{"formula": "F_Se in free-standing puckered monolayer GeSe", "xc": "HSE06 hybrid DFT", "remark": "such values missed their lab check", "(+/0) level relative to the valence band maximum [eV]": 0.82, "(+/0) level's depth below the conduction band minimum [eV]": 1.08, "position of the +1/0 defect transition level relative to E_vac [eV]": -4.29}